Q: What does DFT (LDA) give for Ag2CuSn (space group Pmn21, #31) (+1.6% biaxial strain in the (100) plane)?
A: The DOS near E_F (about ±0.2 eV) is 0.277 states/eV per atom.

Task: estimate the PBEsol+SOC result for Heusler LiNi2Sn (-2% biaxial strain in the (110) plane).
Answer: DOS near E_F (about ±0.2 eV) 0.619 states/eV per atom and Fermi-surface average of v_F 5.210 10⁵ m/s

Q: What does DFT (PBEsol) give for ZrTaCN (space group P3m1, #156) (-1.5% biaxial strain in the (0001) plane, other dimensions held)?
A: The DOS near E_F (about ±0.2 eV) is 0.226 states/eV per atom and the Fermi-surface average of v_F is 5.473 10⁵ m/s.

Q: What does DFT (r2SCAN) give for PbHgSe2 (space group R-3m, #166) (at 1 GPa)?
A: The DOS near E_F (about ±0.2 eV) is 0.139 states/eV per atom.